Simulation summary

Within r2SCAN, monoclinic zirconium nickel germanide Zr2NiGe2 in C2/m is found to have a L* of 75, an a* value of 2, a b* value of 4 and a C* (CIELAB color) of 4.
Within r2SCAN, Nb3Co5 in Cmmm is found to have a wavelength of the reflectance dip of 560 nm and a R at the reflectance dip of 54 %.
Within r²SCAN+SOC, Li4CrO4 in Cmcm is found to have a Cr orbital moment for magnetization along the c axis of -0.030 μB and a μ_orb of Cr (spins ∥ a) of -0.031 μB.
orthorhombic lanthanum iridium germanide LaIrGe2 in Immm was studied in r2SCAN, where its L* equals 71, its a* value equals -1, its b* value equals -2 and its C* (CIELAB color) equals 2.
Ca6Rh5O15 in R32 was studied in r2SCAN, where its largest spin magnetic moment in an atom-centered sphere equals 0.53 μB.
Ta4Nb3Pd in P4/mmm was studied in r2SCAN (remark: metallic, and in good metals electrons carry most of the heat), where its B/G ratio equals 3.67, its longitudinal speed of sound equals 4.53 km s⁻¹, its shear-wave speed cs equals 2.03 km s⁻¹, its vm equals 2.29 km s⁻¹, its θD equals 262 K and its minimum phonon thermal conductivity equals 0.71 W/m-K.
monoclinic ZrCsBS4 in P2_1/m was studied in r2SCAN, where its splitting of the top two valence bands equals 0.47 eV.
Li2EuGeO2S2 in C2 was studied in r2SCAN, where its VB1–VB2 splitting in the spin channel of the VBM equals 0.00 eV and its absolute energy difference between the majority- and minority-spin VBMs equals 2.97 eV.
hexagonal titanium tantalum sulfide TiTa4S8 in P6_3/mmc was studied in r2SCAN, where its magnetic moment per atom equals 0.00 μ_B/atom.
tetragonal copper aluminum germanide Cu5AlGe in P4/mmm was studied in r2SCAN, where its L* equals 83, its a* value equals 7, its b* value equals 8 and its C* (CIELAB color) equals 10.
Within r2SCAN, La3Cu4As4O2 in I4/mmm is found to have a modulus of rigidity of 42.1 GPa, a Young modulus of 109 GPa, a Poisson's ratio of 0.29, a mass density of 7.05 g/cm³, a bulk modulus (K) of 87.3 GPa and an AU of 0.44.
Within r2SCAN, Sc2NiGe2 in C2/m is found to have a compression modulus of 115 GPa.